First-principles data

Q: What does PET-MAD-S 1.6 (machine-learned potential) give for Al2Ga4As5Sb [P3m1] (remark: without LO-TO splitting)?
A: The maximum zone-center phonon frequency (no LO-TO splitting) is 367 cm^-1.

Q: What does LDA give for ordered Ga0.25In0.75Sb0.75As0.25 [Pmm2]?
A: The E_f is -0.10 eV atom⁻¹.

Q: What does HSE06 give for ZnSrBaGe [Amm2]?
A: The bulk elastic modulus is 26 GPa.

Task: estimate the r2SCAN result for BiZr2Sc2Sb [I4mm].
Answer: volume 23.7 A^3/atom

Q: What does PET-OMAD-S (machine-learned potential) give for W5Nb3 [Pmm2]?
A: The volume is 16.6 A^3/atom.

Task: estimate the PBEsol result for NbZrPb2O6 [R3m] (remark: without LO-TO splitting).
Answer: maximum zone-center phonon frequency (no LO-TO splitting) 763 cm^-1

Q: What does PBEsol give for ordered Ge0.5Sn0.5S0.5Se0.5 [R-3m] (remark: without LO-TO splitting)?
A: The maximum zone-center phonon frequency (no LO-TO splitting) is 233 cm^-1.

Q: What does LDA give for Al5TaTi2 [I4/mmm]?
A: The volume is 15.3 A^3/atom.

Task: estimate the r2SCAN result for AlGaSe3 [R32].
Answer: bulk elastic modulus 79 GPa

Task: estimate the HSE06 result for SrNiAuZn [R3m].
Answer: calculated band-gap energy 0.00 eV

Q: What does PBEsol give for Cu2RhHf3 [P4/mmm]?
A: The volume is 16.5 A^3/atom.

Task: estimate the PBEsol result for InB4Sb5 [Imm2].
Answer: electronic density of states near the Fermi level (within about 0.2 eV) 0.138 states/eV per atom, Hill-averaged shear modulus GH 49.85 GPa, VRH-averaged elastic modulus E 124.9 GPa, VRH Poisson's ratio 0.253, empirically predicted hardness HV 7.528 GPa and longitudinal sound velocity vl (polycrystalline) 4.900 km s⁻¹

Task: estimate the HISS result for PtPd2V [P4/mmm] (-0.8% isotropic strain within the (100) plane).
Answer: magnetization M 0.42 μB per atom

Task: estimate the PBEsol result for Au2GeS3 [Cmc21] (remark: doubtful).
Answer: ε(0) 8.4

Q: What does PET-OMAD-S (machine-learned potential) give for AuTi3 [P4/mmm] (+2% biaxial strain parallel to (001), zero out-of-plane strain)?
A: The lowest ω_opt(Γ) (< 0 if imaginary) is 91.77 cm^-1.

Q: What does AM05 give for MgRuPdIn [F-43m]?
A: The E_f is -0.28 eV atom⁻¹.